First-principles data

At the r2SCAN+rVV10 level, AuGeTe (Pmn21) shows a permittivity at 633 nm (ε1) of 13 and a permittivity at 633 nm (ε2) of 23.
According to DFT-r2SCAN, La2Ni4CuAs3 (lanthanum nickel copper arsenide) (P-4m2) has a permittivity at 633 nm (ε1) of 2.0 and a permittivity at 633 nm (ε2) of 15.
According to DFT-r2SCAN, TiIrSi (Pnma) has a permittivity at 633 nm (ε1) of 5.4 and a permittivity at 633 nm (ε2) of 24.
At the DFT-r2SCAN level, CaCuZn2 (Cmcm) shows a permittivity at 633 nm (ε1) of -11 and a permittivity at 633 nm (ε2) of 11.
According to DFT-r2SCAN, the Mg-Zn-Sn compound Mg3Zn2Sn (P4/mmm) has a permittivity at 633 nm (ε1) of -17 and a permittivity at 633 nm (ε2) of 13.
According to DFT-r2SCAN, RhPd3As2 (Ibam) has a permittivity at 633 nm (ε1) of -0.11 and a permittivity at 633 nm (ε2) of 17.
At the DFT-r2SCAN level, the Y-Mg-Au-Ga compound Y3Mg3Au2Ga (P-62m) shows a permittivity at 633 nm (ε1) of -6.6 and a permittivity at 633 nm (ε2) of 19.
At the DFT-r2SCAN level, the Ca-Pt-Au compound Ca2PtAu2 (C2/m) shows a permittivity at 633 nm (ε1) of 1.5 and a permittivity at 633 nm (ε2) of 14.
According to DFT-r2SCAN, the Ti-Ta-W compound TiTaW6 (P4/mmm) has a permittivity at 633 nm (ε1) of -2.3 and a permittivity at 633 nm (ε2) of 22.
According to DFT-r2SCAN, VFe6Co (P4/mmm) has a permittivity at 633 nm (ε1) of 1.7 and a permittivity at 633 nm (ε2) of 29.
According to DFT-r2SCAN, ScNiC (scandium nickel carbide) (P42/mmc) has a permittivity at 633 nm (ε1) of 2.3 and a permittivity at 633 nm (ε2) of 13.
According to DFT-r2SCAN, Zr5Sb (zirconium antimonide) (C2/m) has a permittivity at 633 nm (ε1) of -3.0 and a permittivity at 633 nm (ε2) of 21.
According to DFT-r2SCAN, Cu2Zn2Ga (C2/m) has a permittivity at 633 nm (ε1) of -20 and a permittivity at 633 nm (ε2) of 21.
According to DFT-r2SCAN, Y4CuPSe2 (P2/m) has a permittivity at 633 nm (ε1) of 1.4 and a permittivity at 633 nm (ε2) of 4.7.
At the DFT-r2SCAN level, La2Ni3Ga4Al (P-4m2) shows a permittivity at 633 nm (ε1) of -4.0 and a permittivity at 633 nm (ε2) of 15.
At the r2SCAN+rVV10 level, RbLiTlSe2 (C2/m) shows a permittivity at 633 nm (ε1) of 4.1 and a permittivity at 633 nm (ε2) of 1.0.
According to DFT-r2SCAN, Ca2Ni6AlSi (calcium nickel aluminum silicide) (R-3) has a permittivity at 633 nm (ε1) of -2.3 and a permittivity at 633 nm (ε2) of 17.
At the DFT-r2SCAN level, Y3MgN (Pm-3m) shows a permittivity at 633 nm (ε1) of 5.9 and a permittivity at 633 nm (ε2) of 14.
At the DFT-r2SCAN level, the La-Au-Zn-Sn compound La2Au4ZnSn (P-3m1) shows a permittivity at 633 nm (ε1) of -2.7 and a permittivity at 633 nm (ε2) of 14.
According to DFT-r2SCAN, the Ba-Zn-Sn compound BaZnSn (P63/mmc) has a permittivity at 633 nm (ε1) of -2.6 and a permittivity at 633 nm (ε2) of 14.
At the DFT-r2SCAN level, Sc5Ir4Pd (P4/mmm) shows a permittivity at 633 nm (ε1) of -8.0 and a permittivity at 633 nm (ε2) of 12.
At the DFT-r2SCAN level, Mn2NiN (manganese nickel nitride) (P63/mmc) shows a permittivity at 633 nm (ε1) of -2.3 and a permittivity at 633 nm (ε2) of 21.
According to DFT-r2SCAN, Nb12WAl3 (Pmmm) has a permittivity at 633 nm (ε1) of -6.5 and a permittivity at 633 nm (ε2) of 28.
At the DFT-r2SCAN level, the Cr-Ru-Rh compound Cr4RuRh (F-43m) shows a permittivity at 633 nm (ε1) of 4.3 and a permittivity at 633 nm (ε2) of 47.